Calculated properties

C18H8N4O2 (space group C2/m) by rVV10 => calculated energy band gap 1.41 eV